Compound & Symmetry & System & Theory & Spread of the adsorption energy of N over BEEF-vdW's ensemble [eV] \\
\hline
DyMgCoNi3 & R3m & (10-11) facet & the study of adsorption in BEEF-vdW (on RPBE's structures) & 0.27 \\